Simulation summary

amorphous InGaZnO4 of low density (5.24 g/cm³), Zn atom (bonded to 4 O; 3.61 Å from the defect) at an O vacancy holding two H (charge +2; as one H on metal and a hydroxyl; the missing O was bonded to 2 Ga and 1 Zn; nearest metals Ga at 1.8 Å, Zn at 2.0 Å, Ga at 2.7 Å, Zn at 3.1 Å and Zn at 3.6 Å) by HSE06 on r2SCAN geometries (remark: such values missed their lab check; a learned potential made the glass) => QCC C_Q for Zn-67 16.8 MHz